Simulation summary

amorphous InGaZnO4 of low density (5.53 g/cm³), O atom (bonded to 3 In; 3.74 Å from the defect) at an O vacancy holding one H (charge -1; as H on metal; the missing O was bonded to 1 In, 1 Ga and 2 Zn; nearest metals Zn at 1.9 Å, Ga at 1.9 Å, In at 2.3 Å, Zn at 2.4 Å and Ga at 3.5 Å); HSE06 on r²SCAN geometries (remark: such values missed their lab check; a learned potential made the glass; it may ionize in a larger cell; metals trap two of the electrons, and in HSE06 such forms are almost never as stable as charge +1); quadrupole coupling C_Q of ¹⁷O 5.40 MHz